Calculated properties

| Formula | Symmetry | Theory | Result |
|---|---|---|---|
| Nb2IrB2 | Immm | DFT-r2SCAN | shear modulus μ 165 GPa; Young modulus 416 GPa; Poisson's ratio (μ) 0.26; crystal density 11 g/cm3; modulus of hydrostatic compression 294 GPa; universal elastic anisotropy index 0.27 |
| C10H9BrClNO2 | P2_1 | r2SCAN+rVV10 shifted to the HSE06 gap | optical absorption edge at 1 μm⁻¹ (direct transitions only) 4.91 eV; computed excess of the optical onset over the energy gap 0.00 eV; optical absorption edge at 10 μm⁻¹ (direct transitions only) 5.03 eV; 589 nm absorption coefficient due to k-conserving transitions 0.00 per μm; maximum theoretical PV efficiency for a 0.5-micrometer-thick absorber (direct absorption only) 0.0 % |
| C4H6NiO6 | P2_1/c | r2SCAN+U+rVV10 | elastic constant C44 37.8 GPa; elastic constant C55 25.8 GPa; elastic constant C66 11.6 GPa; elastic constant C15 18.6 GPa; elastic constant C25 -5.8 GPa; elastic constant C35 6.0 GPa |
| Ba2Nb2TeO10 | Pbca | r2SCAN+SOC | r²SCAN energy gap with spin-orbit interaction 3.88 eV |
| PdH2S4O14 | P21/c | r2SCAN+rVV10 shifted to the HSE06 gap | index of refraction at 589 nm for light polarized 9° from the c-axis 1.67; refractive index nb at 589 nm 1.69; index of refraction at 589 nm approximately perpendicular to the bc-plane 1.70 |
| La3PtCu3 | Imm2 | DFT-r2SCAN | average volume per atom 23.9 Å3/atom |
| TiIr2Cu | P4/mmm | DFT-r2SCAN | maximum ρλ over the transport axes 20.4 ×10⁻¹⁶ Ω m²; current spin polarisation P -17 % |
| K2MgGeTe4 | I-42m | r2SCAN+rVV10 | electric field gradient (EFG) Vzz at tellurium nuclei 54.3 ×10²¹ V/m²; asymmetry parameter η of the Te EFG tensor 0.28 |